Calculated properties

We ran optB88-vdW//rev-vdW-DF2 on CH3C(CH)(CH3)NH2 adsorbed on Cu(111) (remark: the same calculation in rev-vdW-DF2 missed its lab check) and found that its formation energy (against CH4(g), NH3(g) and H2(g)) is 3.53 eV.
We ran rev-vdW-DF2 on the Ir(CH2CHCH2)(CO) adsorbate on Ir(211) (remark: this method missed its lab check) and found that its formation energy (against Ir(s), CH4(g), H2O(g) and H2(g)) is 2.05 eV.
We ran DD-PBE0 on an O vacancy holding two H in amorphous In-Ga-Zn oxide (In:Ga:Zn = 5:1:6) (mean over sites, Fermi level at the conduction band minimum, against ½O2 and ½H2) (remark: a learned potential made the glass; not checked against measurements) and found that its formation energy (charge +2) is 2.39 eV.
When SiHCl2 adsorbed on Si-terminated PtSi(011) (axes b < a < c) precovered with 5.1 F per nm² (1.58 nm² cell) is calculated with rev-vdW-DF2 (remark: this method missed its lab check on clean surfaces), the formation energy (against HCl(g), SiH4(g) and H2(g)) is -2.04 eV and the change in adsorption energy from the clean surface (positive if weaker) is 0.58 eV.
When nitrogen substituting for oxygen in amorphous gallium zinc oxide with Ga:Zn = 2:1 (at an O site originally bonded to Ga at 1.85 Å, Ga at 1.90 Å, Ga at 1.90 Å, Fermi level at the conduction band minimum, against ½N2 and ½O2) is calculated with HISS (remark: a learned potential made the glass; not checked against measurements, and a related check on crystals missed; a single hole may be bound too weakly; one site in one model), the formation energy (charge 0) is 4.55 eV.
When AlH adsorbed on Al-terminated θ-CuAl2(001) is calculated with optB88-vdW//rev-vdW-DF2 (remark: the same calculation in rev-vdW-DF2 missed its lab check), the formation energy (against Al(s) and H2(g)) is -0.14 eV.
When the CCHCHCHCCC adsorbate on Mo(110) is calculated with r2SCAN+rVV10//rev-vdW-DF2 (remark: the same calculation in rev-vdW-DF2 missed its lab check), the formation energy (against CH4(g) and H2(g)) is 6.67 eV.
We ran HSE06 on interstitial H near the HfO2/Si(001) interface (0.3 Å into the Si from interface 1, the upper (001) face of Si against HfO2, bonded to 1 O at charge +1, bonded to 2 Hf at charge -1, Fermi level at the VBM of Si, against H2 molecules) (remark: one site in one model; its depth differs with its charge; not checked against measurements) and found that its formation energy (charge +1) is -1.17 eV and its formation energy (charge -1) is 1.69 eV.
When oxygen interstitial defect in a-Ga-Zn-O, Ga/Zn = 5/1 (at a site where it rests at charge 0 as a peroxide ion, with O bonded to Zn at 2.05 Å, Ga at 2.11 Å, Ga at 2.34 Å, and O bonded to Ga at 1.83 Å, Fermi level at the conduction band minimum, against ½O2) is calculated with HISS (remark: a learned potential made the glass; not checked against measurements, and a related check on crystals missed; a single hole may be bound too weakly; one site in one model), the formation energy (charge -1) is -0.45 eV.
When SiHBr* on Si-terminated NbSi2(10-12) is calculated with RPBE//rev-vdW-DF2 (remark: the same calculation in rev-vdW-DF2 missed its lab check), the formation energy (against SiH4(g), HBr(g) and H2(g)) is -1.08 eV.
When oxygen interstitial defect in a-In-Ga-O, In/Ga = 1/2 (at a site where it rests at charge 0 as a peroxide ion, with O bonded to Ga at 1.95 Å, In at 2.25 Å, and O bonded to Ga at 1.97 Å, In at 2.30 Å, Fermi level at the conduction band minimum, against ½O2) is calculated with r2SCAN (remark: a learned potential made the glass; not checked against measurements, and a related check on crystals missed; a single hole may be bound too weakly; one site in one model; includes a lasting rearrangement of the glass; a lower form of another sort isn't counted), the formation energy (charge -1) is 0.03 eV.
When substitutional tungsten (W_Hf) near the interface in an amorphous HfO2-on-InGa3Zn2O8 stack, both layers amorphous (0.6 Å into the amorphous HfO2 from interface 2, at a site bonded to 6 O, Fermi level at the VBM of amorphous InGa3Zn2O8, against bcc W and hcp Hf) is calculated with HSE06 (remark: one site in one model; a hybrid's energy for a metal is a doubtful reference; not checked against measurements), the formation energy (charge +2) is -0.54 eV, the formation energy (charge +1) is 2.22 eV and the formation energy (charge 0) is 5.72 eV.
We ran r2SCAN on incorporated water (one molecule, as H2O or two hydroxyls) in amorphous In-Ga-Zn-O with [In]:[Ga]:[Zn] = 10:1:1 (mean over sites beside voids, Fermi level at the conduction band minimum, against water vapour) (remark: a learned potential made the glass; not checked against measurements, and a related check on crystals missed; without dispersion) and found that its formation energy (charge 0, as two hydroxyls) is -1.53 eV and its formation energy (charge 0, as a whole molecule) is -0.77 eV.
When Al(N(CH3)2)2/IrAl(110) (Al/Ir-terminated) is calculated with r2SCAN+rVV10//rev-vdW-DF2 (remark: the same calculation in rev-vdW-DF2 missed its lab check), the formation energy (against Al(s), CH4(g), NH3(g) and H2(g)) is 0.76 eV.
When the CH(O)CH2CH2CHCHCH ring adsorbed on Ru(0001) is calculated with optB88-vdW//rev-vdW-DF2 (remark: the same calculation in rev-vdW-DF2 missed its lab check), the formation energy (against H2O(g), CH4(g) and H2(g)) is 4.31 eV.
We ran rev-vdW-DF2 on CHNH2 adsorbed on Si-terminated ZrSi2(021) (axes c < a < b) (remark: this method missed its lab check) and found that its formation energy (against CH4(g), NH3(g) and H2(g)) is 0.66 eV.
When the F_O defect in a-In-Ga-Zn-O with a cation ratio of In:Ga:Zn = 1:3:2 (at an O site originally bonded to Ga at 1.85 Å, In at 2.09 Å, In at 2.09 Å, Fermi level at the conduction band minimum, against ½F2 and ½O2) is calculated with DD-PBE0 (remark: a learned potential made the glass; not checked against measurements; one site in one model), the formation energy (charge +1) is 0.04 eV and the formation energy (charge -1) is -0.39 eV.
We ran rev-vdW-DF2 on CH2NCH2CH2N adsorbed on Al/Ni-terminated NiAl(110) (remark: this method missed its lab check) and found that its formation energy (against CH4(g), NH3(g) and H2(g)) is 3.15 eV.
We ran RPBE//rev-vdW-DF2 on Hf(NH)F3/HfN(100) with mixed Hf/N termination (remark: the same calculation in rev-vdW-DF2 missed its lab check) and found that its formation energy (against Hf(s), HF(g), NH3(g) and H2(g)) is -7.48 eV.
We ran DD-PBE0 on fluorine substituting for oxygen in amorphous gallium zinc oxide with Ga:Zn = 1:1 (at an O site originally bonded to Ga at 1.79 Å, Zn at 1.90 Å, Zn at 1.95 Å, Fermi level at the conduction band minimum, against ½F2 and ½O2) (remark: a learned potential made the glass; not checked against measurements; one site in one model; includes a lasting rearrangement of the glass) and found that its formation energy (charge -1) is -0.11 eV.
We ran HSE06 on H_i near the SiO2/GaN interface, both polar faces of GaN (5.0 Å into the GaN from interface 1, the Ga face, (0001), of GaN against SiO2, bonded to 1 N at charge +1, bonded to 3 Ga at charge -1, Fermi level at the VBM of GaN, against H2 molecules) (remark: one site in one model; not checked against measurements) and found that its formation energy (charge +1) is -0.81 eV, its formation energy (charge 0) is 2.98 eV and its formation energy (charge -1) is 4.89 eV.
We ran r2SCAN on oxygen interstitial defect in amorphous In-Ga-Zn oxide of metal composition In:Ga:Zn = 2:1:2 (at a site where it rests at charge 0 as a peroxide ion, with O bonded to Zn at 1.94 Å, Zn at 1.95 Å, and O bonded to Ga at 1.90 Å, Zn at 2.10 Å, Fermi level at the conduction band minimum, against ½O2) (remark: a learned potential made the glass; not checked against measurements, and a related check on crystals missed; a single hole may be bound too weakly; one site in one model) and found that its formation energy (charge -1) is 0.41 eV.
When self-trapped holes (a peroxide at charge +2) in amorphous In-Zn oxide (In:Zn = 1:3) (mean over sites at the top of the valence band, Fermi level at the conduction band minimum, against the perfect film) is calculated with DD-PBE0 (remark: a learned potential made the glass; not checked against measurements, and a related check on crystals missed), the formation energy (charge +2) is 3.17 eV.
We ran RPBE//rev-vdW-DF2 on CH2C(O)CHCC adsorbed on Sc/Si-terminated ScSi(010) (axes c < a < b) (remark: the same calculation in rev-vdW-DF2 missed its lab check) and found that its formation energy (against CH4(g), H2O(g) and H2(g)) is 6.85 eV.